* BaSrCu<sub>2</sub>Se<sub>2</sub>F<sub>2</sub> in P4mm, conduction-band electrons: r²SCAN+SOC highest power factor over relaxation time (with a coefficient of at least 100 microvolt per K, 300 K) 4.8 ×10¹⁰ W/(m K² s)
* KLaGeS<sub>4</sub> in P2<sub>1</sub>, at 300 K: r²SCAN+rVV10 median speed (heat carriers along the best direction) 1.5 km/s, median lifetime (heat carriers along the best direction) 6.8 ps
* Ni(VO)2(PO4)2 in P21/c: r²SCAN+U isochoric specific heat at 298 K 0.642 J/(g K)
* Ba<sub>2</sub>Ru<sub>3</sub>O<sub>10</sub> in C2/m: DFT-r2SCAN rms displacement at 298 K (O, a) 0.091 Å, rms displacement at 298 K (O, b) 0.092 Å, rms displacement at 298 K (O, c) 0.093 Å